Calculated properties

formula & symmetry & functional & remark & net spin moment [Bohr magnetons per atom] \\
\hline
YPt5P & P4/mmm & r²SCAN & - & 0.0 \\
Cs2CdCl4 & Fddd & GGA-PBE & - & 0.0 \\
HgIn6Bi2 & R-3m & r²SCAN & - & 0.0 \\
B3DyO6 & P1 & r²SCAN+rVV10 & 4f moments left out & 0.0 \\